compound & symmetry & system & method & remark & result \\
\hline
NdPdGa$_6$ & #123 & - & PBEsol+U+SOC & - & density of states within about 0.2 eV of the Fermi level 0.289 states/eV per atom; largest spin moment on one atom 2.867 μB; largest orbital moment on one atom, in size 2.879 μB \\
Sr$_2$Zn$_3$Al$_4$Si & #115 & - & r²SCAN+rVV10 & - & density of states within about 0.2 eV of the Fermi level 0.286 states/eV per atom \\
MgY2In & Fm-3m & on the lattice of MgSc2In & r²SCAN-L & - & density of states within about 0.2 eV of the Fermi level 0.610 states/eV per atom; mean Fermi velocity 2.861 10⁵ m/s \\
LaGa$_6$Pd & #123 & - & DFT-r2SCAN & doubtful & density of states within about 0.2 eV of the Fermi level 0.275 states/eV per atom \\
SrAgSn$_3$ & #107 & - & vdW-DF & - & density of states within about 0.2 eV of the Fermi level 0.368 states/eV per atom \\
TiAuB & P-3m1 & - & r²SCAN+rVV10 & - & density of states within about 0.2 eV of the Fermi level 0.386 states/eV per atom \\
NiAs-type palladium monotelluride & - & +2.4% biaxial strain in the (10-10) plane, other dimensions held & DFT-HSE06 & - & density of states within about 0.2 eV of the Fermi level 0.403 states/eV per atom; mean Fermi velocity 6.634 10⁵ m/s; energy relative to the unstrained cell 15.73 meV/atom; mean in-plane stress, positive in tension 4.602 GPa \\
SrCuPtGe2 & I-4m2 & - & DFT-HSE06 & - & density of states within about 0.2 eV of the Fermi level 0.381 states/eV per atom \\